Relaxed structures from a DFT study of CH3Cl adsorbed on Al/Cu-terminated θ-CuAl2(101)

They can include metastable forms and reference structures, such as a clean host or a free molecule. Learned potentials proposed many of the starting structures, and made any amorphous part.

A slab (Al48CClCu24H3), relaxed in rev-vdW-DF2 with the first 30 atoms held:
77
Lattice="12.0884 0 0 -3.0221 11.6434 0 0 0 25" pbc="T T F"
Al 3.979 2.763 6
Al 10.023 2.763 6
Al 0.957 6.644 6
Al 7.001 6.644 6
Al -2.065 10.525 6
Al 3.979 10.525 6
Cu 0 1.254 6.348
Cu 6.044 1.254 6.348
Cu 3.022 5.135 6.348
Cu 9.066 5.135 6.348
Cu 0 9.016 6.348
Cu 6.044 9.016 6.348
Al 0.957 3.626 6.696
Al 7.001 3.626 6.696
Al 3.979 7.507 6.696
Al 10.023 7.507 6.696
Al 0.957 11.388 6.696
Al 7.001 11.388 6.696
Al 2.065 1.235 7.896
Al 8.11 1.235 7.896
Al -0.957 5.116 7.896
Al 5.088 5.116 7.896
Al 2.065 8.997 7.896
Al 8.11 8.997 7.896
Cu 3.022 3.607 8.244
Cu 9.066 3.607 8.244
Cu 0 7.488 8.244
Cu 6.044 7.488 8.244
Cu 3.022 11.369 8.244
Cu 9.066 11.369 8.244
Al 5.072 2.084 8.589
Al 11.118 2.084 8.591
Al 2.049 5.965 8.59
Al 8.094 5.966 8.59
Al -0.978 9.84 8.588
Al 5.072 9.846 8.593
Al 0.96 11.328 9.747
Al 0.969 3.567 9.759
Al 7.012 3.569 9.755
Al 3.989 7.446 9.755
Al 10.035 7.448 9.758
Al 7.015 11.327 9.757
Cu 3.007 2.043 10.142
Cu 9.058 2.043 10.146
Cu -0.012 5.924 10.148
Cu 6.032 5.924 10.15
Cu 3.009 9.811 10.156
Cu 9.057 9.805 10.151
Al 0.971 0.49 10.507
Al 7.02 0.493 10.504
Al 3.984 4.378 10.506
Al 10.034 4.375 10.507
Al 0.961 8.262 10.51
Al 7.018 8.252 10.505
Al 5.05 1.998 11.621
Al 11.094 1.995 11.65
Al 2.022 5.881 11.65
Al 5.055 9.753 11.644
Al 8.07 5.876 11.651
Al -0.986 9.763 11.657
Cu 3.053 0.428 12.03
Cu 9.095 0.425 12.032
Cu 0.026 4.305 12.034
Cu 6.063 4.306 12.036
Cu 3.042 8.19 12.025
Cu 9.095 8.189 12.035
Al 1.669 2.514 12.345
Al 7.72 2.53 12.334
Al -1.352 6.401 12.345
Al 4.684 6.403 12.344
Al 7.714 10.281 12.347
Al 1.698 10.316 12.354
H 4.254 1.05 14.818
Cl 3.131 11.271 14.908
H 5.746 1.936 15.307
C 5.154 1.026 15.446
H 4.899 0.87 16.498

A slab (Al48CClCu24H3), relaxed in rev-vdW-DF2 with the first 30 atoms held:
77
Lattice="12.0884 0 0 -3.0221 11.6434 0 0 0 25" pbc="T T F"
Al 3.979 2.763 6
Al 10.023 2.763 6
Al 0.957 6.644 6
Al 7.001 6.644 6
Al -2.065 10.525 6
Al 3.979 10.525 6
Cu 0 1.254 6.348
Cu 6.044 1.254 6.348
Cu 3.022 5.135 6.348
Cu 9.066 5.135 6.348
Cu 0 9.016 6.348
Cu 6.044 9.016 6.348
Al 0.957 3.626 6.696
Al 7.001 3.626 6.696
Al 3.979 7.507 6.696
Al 10.023 7.507 6.696
Al 0.957 11.388 6.696
Al 7.001 11.388 6.696
Al 2.065 1.235 7.896
Al 8.11 1.235 7.896
Al -0.957 5.116 7.896
Al 5.088 5.116 7.896
Al 2.065 8.997 7.896
Al 8.11 8.997 7.896
Cu 3.022 3.607 8.244
Cu 9.066 3.607 8.244
Cu 0 7.488 8.244
Cu 6.044 7.488 8.244
Cu 3.022 11.369 8.244
Cu 9.066 11.369 8.244
Al 5.072 2.084 8.589
Al 11.117 2.084 8.591
Al 2.049 5.964 8.59
Al 8.094 5.966 8.59
Al -0.978 9.84 8.588
Al 5.072 9.846 8.593
Al 0.959 11.328 9.747
Al 0.969 3.566 9.759
Al 7.012 3.569 9.755
Al 3.989 7.446 9.754
Al 10.035 7.447 9.758
Al 7.015 11.327 9.758
Cu 3.007 2.043 10.142
Cu 9.057 2.043 10.147
Cu -0.012 5.924 10.148
Cu 6.032 5.924 10.15
Cu 3.009 9.81 10.156
Cu 9.056 9.805 10.151
Al 0.971 0.49 10.507
Al 7.019 0.493 10.504
Al 3.984 4.378 10.506
Al 10.034 4.374 10.507
Al 0.96 8.262 10.51
Al 7.018 8.252 10.505
Al 5.049 1.997 11.622
Al 11.093 1.995 11.65
Al 2.022 5.88 11.65
Al 5.055 9.753 11.644
Al 8.07 5.876 11.651
Al -0.986 9.762 11.656
Cu 3.052 0.427 12.029
Cu 9.095 0.425 12.032
Cu 0.026 4.305 12.034
Cu 6.063 4.306 12.036
Cu 3.042 8.189 12.024
Cu 9.095 8.189 12.035
Al 1.669 2.513 12.344
Al 7.718 2.528 12.335
Al -1.352 6.4 12.345
Al 4.684 6.403 12.343
Al 7.714 10.281 12.347
Al 1.698 10.315 12.352
H 4.217 1.006 14.822
Cl 3.107 11.242 14.911
H 5.7 1.901 15.323
C 5.115 0.985 15.453
H 4.858 0.821 16.503

A slab (Al48CClCu24H3), relaxed in rev-vdW-DF2 with the first 30 atoms held:
77
Lattice="12.0884 0 0 -3.0221 11.6434 0 0 0 25" pbc="T T F"
Al 3.979 2.763 6
Al 10.023 2.763 6
Al 0.957 6.644 6
Al 7.001 6.644 6
Al -2.065 10.525 6
Al 3.979 10.525 6
Cu 0 1.254 6.348
Cu 6.044 1.254 6.348
Cu 3.022 5.135 6.348
Cu 9.066 5.135 6.348
Cu 0 9.016 6.348
Cu 6.044 9.016 6.348
Al 0.957 3.626 6.696
Al 7.001 3.626 6.696
Al 3.979 7.507 6.696
Al 10.023 7.507 6.696
Al 0.957 11.388 6.696
Al 7.001 11.388 6.696
Al 2.065 1.235 7.896
Al 8.11 1.235 7.896
Al -0.957 5.116 7.896
Al 5.088 5.116 7.896
Al 2.065 8.997 7.896
Al 8.11 8.997 7.896
Cu 3.022 3.607 8.244
Cu 9.066 3.607 8.244
Cu 0 7.488 8.244
Cu 6.044 7.488 8.244
Cu 3.022 11.369 8.244
Cu 9.066 11.369 8.244
Al 5.072 2.084 8.59
Al 11.116 2.084 8.591
Al 2.049 5.966 8.589
Al 8.092 5.96 8.59
Al -0.971 9.845 8.593
Al 5.074 9.846 8.591
Al 0.966 3.567 9.758
Al 7.013 3.565 9.758
Al 3.992 7.448 9.755
Al 10.029 7.447 9.753
Al 0.969 11.329 9.758
Al 7.013 11.328 9.759
Cu 3.01 2.041 10.149
Cu 9.055 2.043 10.148
Cu 6.037 5.924 10.149
Cu 3.012 9.806 10.147
Cu 9.053 9.805 10.144
Cu -0.015 5.93 10.153
Al 0.965 0.494 10.507
Al 7.013 0.493 10.507
Al 4.002 4.365 10.503
Al 10.03 4.38 10.509
Al 0.965 8.263 10.505
Al 7.014 8.253 10.506
Al 11.091 2.002 11.648
Al 2.039 5.875 11.613
Al 5.049 9.758 11.649
Al 5.05 1.992 11.652
Al 8.081 5.878 11.657
Al -1.005 9.759 11.65
Cu 3.045 0.424 12.035
Cu 9.095 0.424 12.034
Cu 0.024 4.315 12.032
Cu 6.074 4.306 12.036
Cu 3.05 8.188 12.028
Cu 9.093 8.186 12.029
Al 1.665 2.523 12.34
Al 7.716 2.519 12.345
Al 4.696 6.403 12.338
Al 7.714 10.277 12.345
Al -1.332 6.423 12.365
Al 1.664 10.277 12.351
H 1.175 5.538 14.934
Cl 0.029 7.618 14.89
H 2.299 6.941 15.083
C 1.348 6.509 15.414
H 1.302 6.426 16.503

A slab (Al48CClCu24H3), relaxed in rev-vdW-DF2 with the first 30 atoms held:
77
Lattice="12.0884 0 0 -3.0221 11.6434 0 0 0 25" pbc="T T F"
Al 3.979 2.763 6
Al 10.023 2.763 6
Al 0.957 6.644 6
Al 7.001 6.644 6
Al -2.065 10.525 6
Al 3.979 10.525 6
Cu 0 1.254 6.348
Cu 6.044 1.254 6.348
Cu 3.022 5.135 6.348
Cu 9.066 5.135 6.348
Cu 0 9.016 6.348
Cu 6.044 9.016 6.348
Al 0.957 3.626 6.696
Al 7.001 3.626 6.696
Al 3.979 7.507 6.696
Al 10.023 7.507 6.696
Al 0.957 11.388 6.696
Al 7.001 11.388 6.696
Al 2.065 1.235 7.896
Al 8.11 1.235 7.896
Al -0.957 5.116 7.896
Al 5.088 5.116 7.896
Al 2.065 8.997 7.896
Al 8.11 8.997 7.896
Cu 3.022 3.607 8.244
Cu 9.066 3.607 8.244
Cu 0 7.488 8.244
Cu 6.044 7.488 8.244
Cu 3.022 11.369 8.244
Cu 9.066 11.369 8.244
Al 5.072 2.084 8.59
Al 11.116 2.084 8.591
Al 2.049 5.965 8.589
Al 8.092 5.96 8.59
Al -0.972 9.845 8.593
Al 5.073 9.846 8.591
Al 0.966 3.566 9.757
Al 7.013 3.565 9.758
Al 3.992 7.447 9.755
Al 10.029 7.447 9.753
Al 0.97 11.329 9.758
Al 7.013 11.328 9.759
Cu 3.011 2.041 10.149
Cu 9.055 2.042 10.148
Cu 6.037 5.923 10.149
Cu 3.012 9.806 10.147
Cu 9.053 9.805 10.144
Cu -0.015 5.93 10.154
Al 0.965 0.493 10.507
Al 7.013 0.492 10.508
Al 4.003 4.365 10.503
Al 10.029 4.38 10.508
Al 0.965 8.263 10.505
Al 7.014 8.253 10.506
Al 11.09 2.001 11.647
Al 2.039 5.874 11.613
Al 5.049 9.757 11.649
Al 5.05 1.992 11.652
Al 8.08 5.878 11.657
Al -1.004 9.759 11.651
Cu 3.046 0.424 12.034
Cu 9.094 0.424 12.034
Cu 0.023 4.313 12.03
Cu 6.074 4.306 12.036
Cu 3.05 8.187 12.029
Cu 9.093 8.185 12.029
Al 1.665 2.523 12.339
Al 7.716 2.519 12.345
Al 4.696 6.403 12.338
Al 7.714 10.276 12.345
Al -1.333 6.42 12.365
Al 1.664 10.277 12.351
H 1.116 5.44 14.913
Cl 0.026 7.551 14.902
H 2.276 6.81 15.088
C 1.314 6.398 15.409
H 1.263 6.298 16.497

A slab (Al48CClCu24H3), relaxed in rev-vdW-DF2 with the first 30 atoms held:
77
Lattice="12.0884 0 0 -3.0221 11.6434 0 0 0 25" pbc="T T F"
Al 3.979 2.763 6
Al 10.023 2.763 6
Al 0.957 6.644 6
Al 7.001 6.644 6
Al -2.065 10.525 6
Al 3.979 10.525 6
Cu 0 1.254 6.348
Cu 6.044 1.254 6.348
Cu 3.022 5.135 6.348
Cu 9.066 5.135 6.348
Cu 0 9.016 6.348
Cu 6.044 9.016 6.348
Al 0.957 3.626 6.696
Al 7.001 3.626 6.696
Al 3.979 7.507 6.696
Al 10.023 7.507 6.696
Al 0.957 11.388 6.696
Al 7.001 11.388 6.696
Al 2.065 1.235 7.896
Al 8.11 1.235 7.896
Al -0.957 5.116 7.896
Al 5.088 5.116 7.896
Al 2.065 8.997 7.896
Al 8.11 8.997 7.896
Cu 3.022 3.607 8.244
Cu 9.066 3.607 8.244
Cu 0 7.488 8.244
Cu 6.044 7.488 8.244
Cu 3.022 11.369 8.244
Cu 9.066 11.369 8.244
Al 5.07 2.079 8.59
Al 11.116 2.084 8.589
Al 2.052 5.965 8.591
Al 8.095 5.964 8.593
Al -0.972 9.847 8.59
Al 5.072 9.847 8.591
Al 0.97 3.566 9.755
Al 7.008 3.566 9.754
Al 3.991 7.447 9.759
Al 10.036 7.448 9.758
Al 0.969 11.327 9.757
Al 7.011 11.329 9.758
Cu 3.015 2.042 10.149
Cu -0.01 5.925 10.147
Cu 6.031 5.924 10.144
Cu 3.011 9.805 10.148
Cu 9.055 9.803 10.149
Cu 9.052 2.049 10.153
Al 0.98 0.485 10.503
Al 7.008 0.499 10.509
Al 3.992 4.372 10.506
Al 10.032 4.382 10.506
Al 0.969 8.255 10.507
Al 7.009 8.256 10.507
Al 11.105 1.994 11.614
Al 2.028 5.877 11.648
Al 8.063 5.878 11.65
Al 5.047 9.764 11.648
Al 5.059 1.997 11.657
Al -0.995 9.755 11.652
Cu 3.052 0.425 12.036
Cu 9.091 0.434 12.033
Cu 0.029 4.307 12.028
Cu 6.071 4.305 12.029
Cu 3.051 8.187 12.034
Cu 9.09 8.187 12.034
Al 1.674 2.522 12.338
Al 4.692 6.396 12.345
Al 1.672 10.282 12.345
Al 7.71 10.286 12.34
Al 7.734 2.541 12.366
Al -1.357 6.396 12.351
H 10.248 1.65 14.915
Cl 9.126 3.743 14.898
H -0.703 3.036 15.109
C 10.425 2.609 15.418
H 10.363 2.504 16.504
